DFT results

Calculations on ordered AlAs<sub>0.5</sub>P<sub>0.5</sub> (space group P-4m2, no. 115) with diffusion Monte Carlo on cohesion (with LDA's fixed nodes, against r2SCAN) yield a correction by diffusion Monte Carlo to the cohesive energy of -0.01 eV per atom.

With diffusion Monte Carlo on cohesion (with LDA's fixed nodes, against r2SCAN+rVV10), we obtain for Ba<sub>3</sub>Al<sub>3</sub>N<sub>5</sub> (space group P-1, no. 2) a correction by diffusion Monte Carlo to the cohesive energy of -0.19 eV per atom.